Computed values

non-crystalline InGaZnO₄ formed by cooling at 3 kelvin per picosecond, Zn atom (bonded to 4 O at 1.92 to 2.39 Å), quenched structure 1, no defects
functional: HSE06 on r²SCAN geometries
remark: such values missed their lab check; a learned potential made the glass
⁶⁷Zn quadrupolar coupling constant C_Q: 37.3 MHz

amorphous In-Zn oxide (In:Zn = 1:3), Zn atom (neighbours O at 1.93, 1.93 and 2.03 Å; H at 1.60 Å; nearest metal Zn at 2.62 Å; 1.6 Å from the defect) at an O vacancy holding one H (charge +1; as H on metal; the missing O was bonded to 2 In and 2 Zn; nearest metals Zn at 1.8 Å, Zn at 2.3 Å, In at 2.5 Å, In at 2.6 Å and Zn at 2.8 Å)
functional: HSE06 on r²SCAN geometries
remark: such values missed their lab check; a learned potential made the glass
⁶⁷Zn quadrupolar coupling constant C_Q: 15.8 MHz
η (EFG): 0.84